Calculated properties

crystal & system & theory & remark & ¹¹⁵In quadrupolar coupling constant C_Q [MHz] & electric-field-gradient (EFG) asymmetry η \\
\hline
amorphous InGaZnO_x (In/Ga/Zn molar ratio 4/1/1) & In atom (bonded to 6 O; 3.71 Å from the defect) at an O vacancy holding one H (charge +1; as H on metal; the missing O was bonded to 4 In; nearest metals In at 2.0 Å, In at 2.1 Å, In at 2.2 Å, In at 2.8 Å and In at 3.7 Å) & r²SCAN & such values missed their lab check, which had only other elements; a learned potential made the glass & 258 & 0.62 \\